Computed values

formula & space group & method & elastic stiffness constant C$_{16}$ [GPa] \\
\hline
Ti2Ga2Al & P4/m & r2SCAN & -2.6 \\